Compound, Symmetry, Case, Theory, Remark, Result
N_O with added F near the a-HfO2/a-In2O3 interface, -, "a-In2O3 side of interface 1, d = 0.6 Å", HISS, one site in one model; its depth differs with its charge; not checked against measurements, binding energy (positive if bound) relative to a free F atom (charge -1 before and after) 3.74 eV; binding energy (positive if bound) relative to a free F atom (Fermi level at the CBM of amorphous In2O3) 3.74 eV
gas-phase abstraction Mo((CH3)3CN)2(N(CH3)2)2 + CH3 → Mo(CH3C(CH2)(CH3)N)((CH3)3CN)(N(CH3)2)2 + CH4, -, -, PW6B95-D3(BJ)//ωB97X-D3(BJ), "the same calculation in ωB97M-V missed its lab check on transition metals' reaction enthalpies; a species has a lower, rearranged form", reaction enthalpy at 298 K -13.5 kJ/mol
Fe in place of Ti paired with a vacancy of O at the 180° domain wall on (100) in tetragonal BaTiO3, -, "with a and b clamped to SrTiO3, charge +1, defect at (0.5, 0.5, 0.5) and (0.5, 0, 0.5) of the non-polar parent's cell, one defect per 65 Å² of wall", PBEsol on r2SCAN+rVV10 geometries, "not checked against measurements; uncorrected for its images' field, which can attract the wall", binding energy to the wall (positive if they attract) 0.006 eV; size of its energy difference between the two domains 0.000 eV
β-Si3N4(0001) with 6.0 NH2 and 6.0 NH per nm², -, "band of the rock of NH2 bonded to Si (the 2nd highest in wavenumber of 3 such; one mode per cell) at the reacting site before the step N-H* + N-Hf(NH2)3* → (N)2Hf(NH2)2* + NH3 (earlier: HfCl4 binds at N-H and loses Cl as HCl, then NH3 replaces the grafted group's Cl with NH2, releasing HCl (three times)), 1.5 nm² cell", r2SCAN+rVV10, such values missed their lab check in r2SCAN+rVV10, harmonic wavenumber 925 cm-1
bare Pt(111) surface, -, "surface Pt atom (bonded to H and 9 Pt, and to C of the adsorbate; 0.2 Å above the adsorbate-free surface's top heavy atom) beside reacted dicobalt hexacarbonyl tert-butylacetylene (split into C12H9Co2O6 (on Pt) and H (on Pt)), at a coverage of 0.94/nm²", r2SCAN ΔSCF on r2SCAN+rVV10 geometries, "its lab check passed, but had no case like this; other products may be lower", "core-level Pt 4f7/2 binding energy (from the Fermi level, calibrated to one measured line) 71.35 eV; core-level Pt 4f7/2 binding-energy shift (relative to the substrate's own line) 0.29 eV; initial-state part of the Pt 4f7/2 shift (relative to the substrate's own line) -0.07 eV; final-state (screening) part of the Pt 4f7/2 shift (relative to the substrate's own line) 0.36 eV"
pristine RuO2(110), -, "ordered monolayer of C6H6O (R-OH → RO* + H*, R = phenyl, H* on a surface anion), packing density 3.4 molecules/nm², 2 per supercell", rev-vdW-DF2, not checked against measurements; r2SCAN+rVV10's magnetism here may be an artefact, work function of the uncoated surface 5.68 eV
H-terminated Si0.5Ge0.5(100)-(2×1) (one H per dimer atom) after addition of 2.4 HCl per nm², -, "recoil ejection of GeH2 from the surface, GeH2 recoiling as a unit along the outward normal, bound to the surface by 2 Ge–Si bonds, its Ge initially 3.18 Å below the uppermost atom, 1.22 nm² supercell at 0 K", r2SCAN meta-GGA, not checked against measurements, frozen-atom removal energy (to take neutral GeH2 far away with every atom frozen) 4.62 eV
surface reaction CHC(O)CCO_ads → CHC(C)O_ads + CO_ads over Ir(100), -, -, optB88-vdW//rev-vdW-DF2, the same calculation in rev-vdW-DF2 missed its lab check, activation barrier from the adsorbed reactant 0.41 eV
C, "Fd-3m, no. 227", "divacancy (V2) (V_{C}–V_{C}), N↑ − N↓ equivalent to 1 μB at q = -1 and 0 μB at q = -2", DD-r2SCAN, the spin is unsure; may be a broken-symmetry spin state, mass-weighted displacement ΔQ between the charge states (-1/-2) 0.34 amu^½ Å; largest displacement of an atom between the charge states (-1/-2) 0.05 Å
ligand redistribution BBr(CH2CH3)2(g) + Zn(C2H5)2(g) → B(CH2CH3)3(g) + Zn(C2H5)Br(g), -, -, ωB97X-D3(BJ), -, B-C distance (new bond in the first product) 1.58 Å; B-C Mayer bond order (new bond in the first product) 1.12; Hirshfeld charge on the B in the first product 0.19 e; Zn-Br distance (new bond in the second product) 2.24 Å; Zn-Br Mayer bond order (new bond in the second product) 1.04; Hirshfeld charge on the Zn in the second product 0.48 e
Sc–O bond cleavage in ScF2(H2O)-OSc(OH)2(H2O) (a cluster model of Sc2O3) by H2O2 in aqueous solution with the reagent's O–O bond left intact, -, "1 M etchant, 3 more waters treated explicitly, bond from the metal to the incoming group forms first", ωB97M-V/SMD//B3LYP-D4, "this method missed its lab check; includes the metal's uptake of water; the metal may hold too few waters; forms with a further bridge, which can be much lower, were left out", "Gibbs energy of the reactant complex relative to the separated reactants (25 °C) -79.6 kJ/mol; Gibbs energy of the first transition state relative to the separated reactants (Sc-O forms, 25 °C) -60.5 kJ/mol; Gibbs energy of the first intermediate relative to the separated reactants (with the bond whole and a new group other than water on the metal, 25 °C) -89.1 kJ/mol; Gibbs energy of the second intermediate relative to the separated reactants (with the bond whole and a new group other than water on the metal, 25 °C) -97.6 kJ/mol; Gibbs energy of the third intermediate relative to the separated reactants (with the bond whole and a new group other than water on the metal, 25 °C) -93.2 kJ/mol; Gibbs energy of the fourth transition state relative to the separated reactants (Sc-O breaks, 25 °C) -48.0 kJ/mol"
bilayer of GaSe-type GaInS2 (S-Ga-In-S from the bottom) sliding from AbbA BccB to AbbA CaaC stacking, -, "stacking listed bottom to top, anions in uppercase", DFT-LDA, not checked against measurements, peak interlayer shear stress (out of AbbA BccB stacking) 372 MPa